{"formula": "Ni6AsTe2", "sg": "I4mm, No. 107", "xc": "DFT-r2SCAN", "calculated band gap with spin-orbit coupling [eV]": 0.00}
{"formula": "NiGe4", "sg": "I4/mmm", "xc": "DFT-r2SCAN", "reflectance (450 nm) [%]": 62, "reflectance (550 nm) [%]": 69, "reflectance (633 nm) [%]": 66, "reflectance (650 nm) [%]": 66}
{"formula": "RbKPuO4", "sg": "Cmcm", "xc": "DFT-r2SCAN", "nearest neighbours (Pu–O) [Å]": 1.88, "nearest neighbours (Rb–O) [Å]": 2.81, "nearest neighbours (K–O) [Å]": 2.88}
{"formula": "In2AlN3", "sg": "Cmc2_1, No. 36", "xc": "DFT-r2SCAN", "mean electron mass [electron masses]": 0.16}
{"formula": "Ba2SrO3", "sg": "Immm, No. 71", "xc": "DFT-r2SCAN", "elastic constant (C11) [GPa]": 134, "elastic constant (C12) [GPa]": 46.2, "elastic constant (C13) [GPa]": 55.6, "elastic constant (C22) [GPa]": 141, "elastic constant (C23) [GPa]": 50.8, "elastic constant (C33) [GPa]": 136}
{"formula": "Rb2Zr(AsO4)2", "sg": "P-3", "xc": "DFT-r2SCAN", "mean Bader charge (Rb) [e]": 0.89, "mean Bader charge (Zr) [e]": 2.79, "mean Bader charge (As) [e]": 2.84, "mean Bader charge (O) [e]": -1.28}
{"formula": "Ba2Sn8Sb", "sg": "P-1", "xc": "DFT-r2SCAN", "field gradient Vzz (Ba) [×10²¹ V/m²]": 3.08, "field gradient's asymmetry (Ba)": 0.08, "quadrupole coupling size (Ba) [MHz]": 17.6, "highest NQR line (Ba) [MHz]": 8.80, "field gradient Vzz (Sb) [×10²¹ V/m²]": -27.1, "field gradient's asymmetry (Sb)": 0.29}
{"formula": "Ca2MgAg3Sn4", "sg": "P-4m2", "xc": "DFT-r2SCAN", "states at Fermi level with spin-orbit coupling [per eV per atom]": 0.32}
{"formula": "Y5Bi4As", "sg": "I4/mmm, No. 139", "xc": "r2SCAN+rVV10", "shear modulus [GPa]": 39.7, "Young's modulus [GPa]": 98.4, "Poisson ratio": 0.24, "density [g/cm³]": 7.55, "hydrostatic bulk modulus [GPa]": 63.2, "universal anisotropy index": 1.0}
{"formula": "Y2Co3NiP4", "sg": "P-4m2, No. 115", "xc": "DFT-r2SCAN", "volume [Å³ per atom]": 14}
{"formula": "Li2ZnGeO4", "sg": "Pmn21", "xc": "DFT-HSE06", "calculated band gap [eV]": 5.0}
{"formula": "FeNbTe5", "sg": "P21/m", "xc": "DFT-HSE06", "calculated band gap [eV]": 0.0}
{"formula": "ZnGa8Al2", "sg": "C2/m, No. 12", "xc": "DFT-r2SCAN", "elastic constant (C11) [GPa]": 76.1, "elastic constant (C12) [GPa]": 53.6, "elastic constant (C13) [GPa]": 54.8, "elastic constant (C22) [GPa]": 70.5, "elastic constant (C23) [GPa]": 53.4, "elastic constant (C33) [GPa]": 90.6}
{"formula": "CaPd4CuGa2", "sg": "R-3m", "xc": "DFT-r2SCAN", "nearest neighbours (Pd–Cu) [Å]": 2.47, "nearest neighbours (Pd–Ga) [Å]": 2.56, "nearest neighbours (Ca–Pd) [Å]": 3.02}
{"formula": "Na2UO4", "sg": "Pbam, No. 55", "xc": "r2SCAN + spin-orbit coupling", "r2SCAN gap with the coupling [eV]": 1.86}
{"formula": "SbAs3Te6", "sg": "P2_1/m, No. 11", "xc": "r2SCAN+rVV10", "elastic constant (C11) [GPa]": 38.0, "elastic constant (C12) [GPa]": 18.6, "elastic constant (C13) [GPa]": 20.5, "elastic constant (C22) [GPa]": 75.4, "elastic constant (C23) [GPa]": 12.5, "elastic constant (C33) [GPa]": 25.8}
{"formula": "Hf4TaN4", "sg": "I4/m", "xc": "DFT-r2SCAN", "field gradient Vzz (Hf) [×10²¹ V/m²]": 4.94, "field gradient's asymmetry (Hf)": 0.55, "quadrupole coupling size (Hf) [MHz]": 403, "highest NQR line (Hf) [MHz]": 83.5, "field gradient Vzz (Ta) [×10²¹ V/m²]": -6.81, "field gradient's asymmetry (Ta)": 0.00}
{"formula": "B2 HfCo", "sg": "Pm-3m", "xc": "DFT-r2SCAN", "mean Bader charge (Hf) [e]": 1.38, "mean Bader charge (Co) [e]": -1.38}
{"formula": "Rb5Zr2F13", "sg": "C2/m, No. 12", "xc": "DFT-HSE06", "calculated least direct gap [eV]": 8.49, "calculated band gap with spin-orbit coupling [eV]": 8.44}
{"formula": "W3MoSe4S4", "sg": "P-6m2", "xc": "r2SCAN+rVV10", "elastic constant (C11) [GPa]": 225, "elastic constant (C12) [GPa]": 51.0, "elastic constant (C13) [GPa]": 10.6, "elastic constant (C33) [GPa]": 48.9, "elastic constant (C44) [GPa]": 15.9}
{"formula": "Fe2SbCl8", "sg": "C2/m, No. 12", "xc": "r2SCAN+U+rVV10 shifted to the HSE06 gap", "refractive index at 589 nm (at 37° from a)": 1.68, "refractive index at 589 nm (along b)": 1.99, "refractive index at 589 nm (at 42° from c)": 2.18}
{"formula": "Mn2P2S7", "sg": "C2, No. 5", "xc": "r2SCAN shifted to the HSE06 gap", "onset of direct absorption at 1 per μm [eV]": 3.24, "calculated onset above band gap [eV]": 0.29, "onset of direct absorption at 10 per μm [eV]": 3.75, "direct absorption at 589 nm [per μm]": 0.00, "efficiency of an ideal solar cell 0.5 μm thick by direct absorption [%]": 2.2}
{"formula": "K2NaVOF5", "sg": "I4mm", "xc": "r2SCAN+U", "nearest neighbours (V–O) [Å]": 1.64, "nearest neighbours (V–F) [Å]": 1.93, "nearest neighbours (Na–F) [Å]": 2.21, "nearest neighbours (K–F) [Å]": 2.85}
{"formula": "LaHfB4", "sg": "P6/mmm, No. 191", "xc": "DFT-r2SCAN", "electrons per atom (filled shells, B 2p)": 2.4, "band centre from the Fermi level (filled shells, B 2p) [eV]": -3.67}
{"formula": "MnS2", "sg": "Pnnm", "xc": "DFT-r2SCAN", "interband ε2 (3 eV)": 8.7, "interband ε2 (5 eV)": 5.3}
{"formula": "C10H12ClNO", "sg": "P-1, No. 2", "xc": "r2SCAN+rVV10", "electrons per atom (filled shells, N 2p)": 3.7, "band centre from the valence band top (filled shells, N 2p) [eV]": -5.94, "electrons per atom (filled shells, Cl 3p)": 5.1, "band centre from the valence band top (filled shells, Cl 3p) [eV]": -2.97}
{"formula": "W2Co", "sg": "I4/mcm, No. 140", "xc": "DFT-r2SCAN", "field gradient Vzz (W) [×10²¹ V/m²]": 4.05, "field gradient's asymmetry (W)": 1, "field gradient Vzz (Co) [×10²¹ V/m²]": 1.89, "field gradient's asymmetry (Co)": 0.00, "quadrupole coupling size (Co) [MHz]": 19.2, "highest NQR line (Co) [MHz]": 4.11}
{"formula": "Pd3Au2In2", "sg": "R-3m, No. 166", "xc": "DFT-r2SCAN", "resistivity times mean free path along worst axis [×10⁻¹⁶ Ω m²]": 13.4}
{"formula": "MgIr2Ge2", "sg": "P4/nmm, No. 129", "xc": "DFT-r2SCAN", "permittivity at 633 nm (ε1)": -2.8, "permittivity at 633 nm (ε2)": 21}
{"formula": "Zr4CoNiBi2", "sg": "Pm, No. 6", "xc": "DFT-r2SCAN", "plasma frequency [eV]": 1.96, "rms Fermi velocity [×10⁵ m/s]": 2.30, "resistivity times mean free path [×10⁻¹⁶ Ω m²]": 32.9, "lowest plasma frequency [eV]": 1.80, "highest plasma frequency [eV]": 2.16, "resistivity times mean free path along best axis [×10⁻¹⁶ Ω m²]": 28.4}
{"formula": "Sc2CrC3", "sg": "Pbam, No. 55", "xc": "DFT-r2SCAN", "states at the Fermi level [per eV per atom]": 0.34}
{"formula": "CaY4S6", "sg": "Cmcm, No. 63", "xc": "DFT-r2SCAN", "electrons per atom (filled shells, Y 4d)": 2.0, "electrons per atom (filled shells, S 3p)": 4.8, "band centre from the Fermi level (filled shells, S 3p) [eV]": -4.58}